At the ωB97X-D3(BJ) level, the exchange reaction WOF4(g) + SiH2I2(g) → WOF3I(g) + SiH2FI(g) shows an activation entropy at 298 K and 1 bar (from separated reactants, singlet path) of -172.9 J/(mol K) and a zero-point contribution to the activation enthalpy (from separated reactants, singlet path) of 2.7 kJ/mol.